Computed values

hybrid DFT (HSE06) predicts that the (0 0 1) surface plane of Zr5S2 (C2/c) (9.6 Å slab) has a calculated bandgap of 0.0 eV.
rVV10 predicts that CuAuF6 (R-3) (remark: doubtful: it includes the strain energy of another functional's geometry) has a ΔEf of -1.3 eV atom⁻¹.
hybrid DFT (HSE06) predicts that As substituting for Al (next to 3 C) in Al6C3N2 (R-3m) (1 in 18) (remark: doubtful) has a calculated largest energy gap near the Fermi level of 2.689 eV and a total spin moment per cell of 0.000 μB.
hybrid DFT (HSE06) predicts that the (11-20) surface plane of Sn2SrTe3 (P-3m1) (9.0 Å slab) has a conduction band minimum below the vacuum level of 2.9 eV.